1. GaMoO4F (space group P4/nmm): SevenNet-l3i5+D3(BJ) (machine-learned potential) C44 32.90 GPa, VRH Poisson's ratio 0.306, longitudinal sound speed in the polycrystalline material 5.832 km/s, polycrystalline transverse sound velocity 3.083 km/s, elastic Debye temperature θD 432.2 K
2. NiCuAl (space group I4mm): MACE-MPA-0 (machine-learned potential) C44 101.8 GPa, VRH Poisson's ratio 0.381